DFT results

We ran diffusion Monte Carlo on cohesion (with LDA's fixed nodes) on Ca3AlN3 [P21/c] and found that its cohesive energy by diffusion Monte Carlo is 4.54 eV per atom.

When Ti3V2Ge3 [P63/mcm] is calculated with r2SCAN, the density is 6.35 g/cm³, the energy above competing phases is -27 meV/atom, the cohesive energy is 5.05 eV/atom and the states at Fermi level is 0.43 per eV per atom.

When Sc3Au4Zn2(110) surface [I4/mmm] is calculated with r2SCAN, the surface energy is 1.02 J/m2.

When Ba2CoGe2O7 [C2/c] is calculated with r²SCAN+U, the bulk modulus is 73 GPa.